According to DD-PBE0 on HSE06 geometries, Ba on Hf's site next to N on O's site in monoclinic HfO2 [P21/c] (charge +2, spin 1/2, on the O site with 3 Hf at a mean 2.08 Å, about C1 symmetry, nucleus: Hf with 6 O at 2.00 to 2.22 Å, 3.26 Å from the atom with the most spin) has an atomic spin population (Voronoi partitioning) of 0.006 electrons.